Computed values

| Compound | System | Functional | Remark | Surface work function in the presence of the adsorbate [eV] |
|---|---|---|---|---|
| clean Ru(0001) surface | intact adsorbed SiMe3(NEt2), adsorbate coverage of 0.99 per nm² | r2SCAN on r2SCAN+rVV10 geometries | - | 3.39 |
| clean Rh(111) surface | intact adsorbed H2, adsorbate coverage of 1.01 per nm² | r2SCAN on r2SCAN+rVV10 geometries | partly dissociated, with a bond stretched by over 18%; at best metastable, as a reacted form is lower | 4.97 |
| clean Si-Co-Si trilayer-terminated CoSi₂(111) | intact adsorbed hexafluorobutadiene, adsorbate coverage of 0.91 per nm² | r2SCAN on r2SCAN+rVV10 geometries | at best metastable, as a reacted form is lower | 5.72 |
| clean Cu(111) surface | reacted HI (split into I (on Cu) and H (on Cu)), adsorbate coverage of 1.14 per nm² | r2SCAN on r2SCAN+rVV10 geometries | other products may be lower | 4.75 |
| clean Ir(111) surface | intact adsorbed Ti(NMe2)4, adsorbate coverage of 0.98 per nm² | r2SCAN on r2SCAN+rVV10 geometries | - | 3.40 |
| bare TiN(100) | intact adsorbed iPrOH, coverage 0.86 per nm² | r2SCAN on r2SCAN+rVV10 geometries | - | 2.29 |
| clean RuAl(110) surface | reacted BuSH (split into C4H9S (on Ru) and H (on Ru)), adsorbate coverage of 1.00 per nm² | r2SCAN on r2SCAN+rVV10 geometries | other products may be lower | 4.07 |
| Mo(110), with half a layer of O in threefold hollows (2×1) | reacted SiHCl3 (split into Cl2HSi (on O) and Cl (on Mo)), coverage 0.89 per nm² | r2SCAN on r2SCAN+rVV10 geometries | other products may be lower | 4.83 |
| clean Al(111) surface | adsorbed product of the step MoCl4* → MoCl3* + Cl* (earlier: MoCl5 dissociates at its bond to Cl), adsorbate coverage of 0.91 per nm² | r2SCAN on r2SCAN+rVV10 geometries | the product may have lower forms | 5.11 |
| bare W(110) | reacted CoCp(CO)2 (split into C6H5CoO (on W) and CO (on W)), coverage 0.88 per nm² | r2SCAN on r2SCAN+rVV10 geometries | other products may be lower | 4.42 |
| clean NiAl(110) surface | intact adsorbed MgCp2, adsorbate coverage of 1.08 per nm² | r2SCAN on r2SCAN+rVV10 geometries | partly dissociated, with a bond stretched by over 18% | 4.29 |
| pristine (001) facet of C54-type TiSi₂ | intact adsorbed NMe3, adsorbate coverage of 0.64 per nm² | r2SCAN on r2SCAN+rVV10 geometries | the thin slab distorts; the surface is metastable, as it has a lower form | 3.22 |